Q: What does r2SCAN give for NiBe7Sn8As16 (space group I-4)?
A: The mean atomic volume is 22.4 Å^3/atom.

Task: estimate the r2SCAN result for the (100) surface of Zr2Se (space group Pnma).
Answer: surface energy σ 1.14 J/m^2

Q: What does HSE06 give for Sc3GaO6 (space group R-3)?
A: The calculated minimum vertical gap between the valence and conduction bands is 6.38 eV, the crystallographic density Dx is 4.40 g/cm^3 and the energy above the lowest-energy combination of other phases is 18 meV atom⁻¹.

Q: What does r2SCAN give for a (01-11)-oriented LiSr17Cu18P18 surface (space group P3m1)?
A: The surface energy σ is 0.99 J/m^2.

Task: estimate the r2SCAN result for Nb2ReB2 (space group P4/mbm).
Answer: calculated band gap Eg 0.00 eV

Q: What does r²SCAN+U give for YFeW2O8 (space group P-1)?
A: The bulk modulus K is 152 GPa.

Q: What does HSEsol give for Ag16In8Al7BSe32 (space group I-4)?
A: The E_f is -0.60 eV per atom.

Task: estimate the r²SCAN+rVV10 result for the (201) surface of michenerite (BiPdTe).
Answer: surface energy σ 0.74 J/m^2

Task: estimate the PBEsol result for the (310) surface of La4Pb3 (space group I-43d).
Answer: surface energy σ 0.93 J/m^2

Task: estimate the r2SCAN result for ErAgPb (space group P-62m) (remark: 4f levels left out).
Answer: calculated band gap Eg 0.00 eV

Task: estimate the r2SCAN result for W31Zn (space group Fm-3m).
Answer: crystallographic density Dx 18.88 g/cm^3, energy above the lowest-energy combination of other phases 35 meV atom⁻¹, cohesive energy per atom 7.73 eV per atom and density of states at the Fermi energy 0.39 per eV per atom

Q: What does HSE06 give for Ag2GaBS4 (space group I-4)?
A: The E_f is -0.48 eV per atom.